First-principles data

Crystal; Symmetry; Functional; Result
Li2Au4AlSn; R-3m; r2SCAN meta-GGA; "imaginary part of the interband dielectric function at 0.5 eV 56; imaginary part of the interband dielectric function at 0.75 eV 50; imaginary part of the interband dielectric function at 1 eV 45; imaginary part of the interband dielectric function at 1.25 eV 29; imaginary part of the interband dielectric function at 1.5 eV 21; imaginary part of the interband dielectric function at 2 eV 23"
Ti3Cu4; I4/mmm; r2SCAN meta-GGA; "imaginary part of the interband dielectric function at 0.5 eV 22; imaginary part of the interband dielectric function at 0.75 eV 18; imaginary part of the interband dielectric function at 1 eV 30; imaginary part of the interband dielectric function at 1.25 eV 26; imaginary part of the interband dielectric function at 1.5 eV 32; imaginary part of the interband dielectric function at 2 eV 26"
PtCu2Zn8; Imm2; r2SCAN meta-GGA; "imaginary part of the interband dielectric function at 0.5 eV 140; imaginary part of the interband dielectric function at 0.75 eV 61; imaginary part of the interband dielectric function at 1 eV 33; imaginary part of the interband dielectric function at 1.25 eV 20; imaginary part of the interband dielectric function at 1.5 eV 17; imaginary part of the interband dielectric function at 2 eV 18"
AgAuZn; P63/mmc; r2SCAN meta-GGA; "imaginary part of the interband dielectric function at 3 eV 3.3; imaginary part of the interband dielectric function at 5 eV 3.7"
Ag2Zn9Al; P4/mmm; r2SCAN meta-GGA; "imaginary part of the interband dielectric function at 0.5 eV 155; imaginary part of the interband dielectric function at 0.75 eV 116; imaginary part of the interband dielectric function at 1 eV 60; imaginary part of the interband dielectric function at 1.25 eV 32; imaginary part of the interband dielectric function at 1.5 eV 20; imaginary part of the interband dielectric function at 2 eV 10"
orthorhombic Ni3Sb; -; r2SCAN meta-GGA; "imaginary part of the interband dielectric function at 3 eV 8.5; imaginary part of the interband dielectric function at 5 eV 8.4"
TiTaN; P3m1; r2SCAN meta-GGA; "imaginary part of the interband dielectric function at 3 eV 15; imaginary part of the interband dielectric function at 5 eV 9.6"
Mg2Pd5InSi2; P4/mbm; r2SCAN meta-GGA; "imaginary part of the interband dielectric function at 3 eV 8.4; imaginary part of the interband dielectric function at 5 eV 5.8"
Rb4InGe3Br12; Im-3m; r2SCAN+rVV10; "imaginary part of the interband dielectric function at 0.5 eV 0.00; imaginary part of the interband dielectric function at 0.75 eV 0.00; imaginary part of the interband dielectric function at 1 eV 0.13; imaginary part of the interband dielectric function at 1.25 eV 0.38; imaginary part of the interband dielectric function at 1.5 eV 1.6; imaginary part of the interband dielectric function at 2 eV 1.6"
cubic antiperovskite Ba3SnN; -; r2SCAN+rVV10; "imaginary part of the interband dielectric function at 3 eV 8.0; imaginary part of the interband dielectric function at 5 eV 5.7"
Pd3Ga2; I4/mmm; r2SCAN meta-GGA; "imaginary part of the interband dielectric function at 3 eV 7.6; imaginary part of the interband dielectric function at 5 eV 6.1"
SrNiSb; C2/m; r2SCAN+rVV10; "imaginary part of the interband dielectric function at 0.5 eV 25; imaginary part of the interband dielectric function at 0.75 eV 11; imaginary part of the interband dielectric function at 1 eV 10; imaginary part of the interband dielectric function at 1.25 eV 14; imaginary part of the interband dielectric function at 1.5 eV 12; imaginary part of the interband dielectric function at 2 eV 11"
ordered Hf0.25Zr0.75Fe; P4/mmm; r2SCAN meta-GGA; "imaginary part of the interband dielectric function at 0.5 eV 33; imaginary part of the interband dielectric function at 0.75 eV 43; imaginary part of the interband dielectric function at 1 eV 44; imaginary part of the interband dielectric function at 1.25 eV 36; imaginary part of the interband dielectric function at 1.5 eV 29; imaginary part of the interband dielectric function at 2 eV 23"
Hf6RuZn; I4/mmm; r2SCAN meta-GGA; "imaginary part of the interband dielectric function at 0.5 eV 85; imaginary part of the interband dielectric function at 0.75 eV 64; imaginary part of the interband dielectric function at 1 eV 48; imaginary part of the interband dielectric function at 1.25 eV 33; imaginary part of the interband dielectric function at 1.5 eV 25; imaginary part of the interband dielectric function at 2 eV 25"
Sc5Ru4Ge; P4/mmm; r2SCAN meta-GGA; "imaginary part of the interband dielectric function at 0.5 eV 51; imaginary part of the interband dielectric function at 0.75 eV 15; imaginary part of the interband dielectric function at 1 eV 12; imaginary part of the interband dielectric function at 1.25 eV 32; imaginary part of the interband dielectric function at 1.5 eV 16; imaginary part of the interband dielectric function at 2 eV 14"
RhIrP6; C2/m; r2SCAN meta-GGA; "imaginary part of the interband dielectric function at 3 eV 14; imaginary part of the interband dielectric function at 5 eV 17"